Computed values

## the reaction cyclo[CH2CH2CH2CH2CH2]* → cyclo[CH2CH2CH2CH2CH]* + H* on Si/Ti-terminated C54-TiSi2(131) (axes a < b < c)
harmonic transition-state theory on optB88-vdW//rev-vdW-DF2 results
remark: the same calculation in rev-vdW-DF2 missed its lab check on barriers
log₁₀ of the forward rate constant k<sub>f</sub> (s⁻¹) at 200 °C: 5.6
log₁₀ of the forward rate constant k<sub>f</sub> (s⁻¹) at 300 °C: 6.8
log₁₀ of the forward rate constant k<sub>f</sub> (s⁻¹) at 400 °C: 7.6
log10(k<sub>rev</sub>/s⁻¹) at 300 °C, per site at unit coverages: 8.5
reactive sticking coefficient at 300 °C (log10): -3.1